DFT results

SiC [Pnnm] was studied in DFT-PBEsol, where its bulk modulus B_0 equals 206 GPa. In experiments on SiC (cubic, F-43m), the bulk modulus is 225 GPa.
TaV2S5Se [P3m1] was studied in HSE06+D3(BJ), where its calculated bandgap equals 0.00 eV.